First-principles data

amorphous phase of InGaZnO<sub>4</sub> (270 K/ps quench), Ga atom (neighbours O at 1.86, 1.91, 1.96 and 2.01 Å; H at 1.71 Å; nearest metal Ga at 3.01 Å; 1.71 Å from the defect) at an O vacancy holding one H (charge +1; as H on metal; the missing O was bonded to 2 In and 2 Ga; nearest metals Ga at 1.8 Å, In at 2.1 Å, Ga at 2.3 Å, In at 2.5 Å and In at 3.6 Å) | r2SCAN meta-GGA (remark: not checked against measurements; a learned potential made the glass; without the cell's charged background, about 0.2 eV higher per unit of positive charge; with the core hole its sign may differ) | initial-state gallium 1s core-electron binding energy minus its mean value in the film without defects: 0.56 eV | Ga 1s BE shift (initial state only, same atom, defective minus pristine): 0.49 eV
amorphous In-Ga-Zn oxide (In:Ga:Zn = 1:2:1), Ga atom (bonded to 5 O; to 6 O without the defect; 3.99 Å from the defect) at an O vacancy holding one H (charge +1; as H on metal; the missing O was bonded to 3 Ga; nearest metals Ga at 1.9 Å, Ga at 2.3 Å, Ga at 2.3 Å, Zn at 2.5 Å and Ga at 3.4 Å) | r2SCAN meta-GGA (remark: not checked against measurements; a learned potential made the glass; without the cell's charged background, about 0.2 eV higher per unit of positive charge; with the core hole its sign may differ) | initial-state gallium 1s core-electron binding energy minus its mean value in the film without defects: 0.23 eV | Ga 1s BE shift (initial state only, same atom, defective minus pristine): -0.03 eV
amorphous-phase Ga<sub>2</sub>O<sub>3</sub>, Ga atom (bonded to 4 O; 3.47 Å from the defect) at an O vacancy (charge 0; the missing O was bonded to 3 Ga; nearest metals Ga at 1.1 Å, Ga at 1.7 Å, Ga at 2.6 Å, Ga at 3.1 Å and Ga at 3.5 Å) | r2SCAN meta-GGA (remark: not checked against measurements; a learned potential made the glass; with the core hole its sign may differ) | initial-state gallium 1s core-electron binding energy minus its mean value in the film without defects: -0.23 eV | Ga 1s BE shift (initial state only, same atom, defective minus pristine): -0.12 eV
a-In–Ga–Zn–O with cation ratio In:Ga:Zn = 2:2:1, Ga atom (neighbours O at 1.80, 1.83, 1.87 and 1.93 Å; nearest metal Ga at 3.05 Å; 2.4 Å from the defect) at interstitial H (charge +1; as a hydroxyl; nearest metals Ga at 2.4 Å, Zn at 2.6 Å, In at 2.7 Å, Ga at 2.8 Å and In at 2.9 Å) | r2SCAN meta-GGA (remark: not checked against measurements; a learned potential made the glass; without the cell's charged background, about 0.2 eV higher per unit of positive charge; with the core hole its sign may differ) | initial-state gallium 1s core-electron binding energy minus its mean value in the film without defects: 0.27 eV | Ga 1s BE shift (initial state only, same atom, defective minus pristine): 0.48 eV
amorphous Ga-Zn-O with Ga:Zn = 5:1, Ga atom (neighbours O at 1.81, 1.86, 1.90, 1.91 and 2.10 Å; nearest metal Ga at 2.90 Å), non-defective cell, melt-quench realization 2 | r2SCAN meta-GGA (remark: not checked against measurements; a learned potential made the glass) | initial-state gallium 1s core-electron binding energy minus its mean value in the film without defects: -0.03 eV
a-In–Ga–Zn–O with cation ratio In:Ga:Zn = 3:2:1, Ga atom (bonded to 6 O; 3.79 Å from the defect) at interstitial H (charge +1; as a hydroxyl; nearest metals In at 2.6 Å, Ga at 2.6 Å, In at 2.8 Å, In at 3.1 Å and In at 3.1 Å) | r2SCAN meta-GGA (remark: not checked against measurements; a learned potential made the glass; includes a lasting rearrangement of the glass; without the cell's charged background, about 0.2 eV higher per unit of positive charge; with the core hole its sign may differ) | initial-state gallium 1s core-electron binding energy minus its mean value in the film without defects: -0.30 eV | Ga 1s BE shift (initial state only, same atom, defective minus pristine): -0.03 eV
amorphous In-Ga-Zn oxide (In:Ga:Zn = 4:2:3), Ga atom (bonded to 4 O; 3.16 Å from the defect) at an O vacancy holding one H (charge +1; as H on metal; the missing O was bonded to 1 In, 1 Ga and 1 Zn; nearest metals Ga at 2.0 Å, Zn at 2.0 Å, In at 2.2 Å, In at 3.2 Å and In at 3.3 Å) | r2SCAN meta-GGA (remark: not checked against measurements; a learned potential made the glass; includes a lasting rearrangement of the glass; without the cell's charged background, about 0.2 eV higher per unit of positive charge; with the core hole its sign may differ) | initial-state gallium 1s core-electron binding energy minus its mean value in the film without defects: -0.45 eV | Ga 1s BE shift (initial state only, same atom, defective minus pristine): -0.11 eV
a-In–Ga–Zn–O with cation ratio In:Ga:Zn = 2:1:1, Ga atom (with a share of the trapped electrons; neighbours O at 1.84, 1.89 and 1.95 Å; nearest metal Zn at 2.37 Å; 2.61 Å from the defect) at an O vacancy holding one H (charge -1; as H on metal; the missing O was bonded to 3 In and 1 Ga; nearest metals In at 1.8 Å, In at 2.4 Å, Ga at 2.6 Å, In at 3.5 Å and In at 3.6 Å) | r2SCAN meta-GGA (remark: not checked against measurements; a learned potential made the glass; it may ionize in a larger cell; metals trap two of the electrons, and in HSE06 such forms are almost never as stable as charge +1; includes a lasting rearrangement of the glass; without the cell's charged background, about 0.2 eV higher per unit of positive charge; with the core hole its sign may differ) | initial-state gallium 1s core-electron binding energy minus its mean value in the film without defects: -0.57 eV | Ga 1s BE shift (initial state only, same atom, defective minus pristine): -0.35 eV